Computed values

Compound; Theory; Remark; Log10 of the backward rate constant in s⁻¹ (300 °C, per site at unit coverages)
elementary step Si2H6(ads) + Cl(ads) → SiH3SiH2(ads) + HCl(ads) on the Si-terminated (111) surface of CoSi2; harmonic transition-state theory on r²SCAN+rVV10//rev-vdW-DF2; "the same calculation in rev-vdW-DF2 missed its lab check on barriers; a bond is so stretched that an adsorbate may be little more than its pieces; DFT didn't follow the whole path"; 0.7
SiHOH* → OH* + SiH* on Si-terminated tetragonal WSi2(112); harmonic transition-state theory on r²SCAN+rVV10//rev-vdW-DF2; "the same calculation in rev-vdW-DF2 missed its lab check on barriers; a lower minimum than the products' lies just after the saddle"; 5.4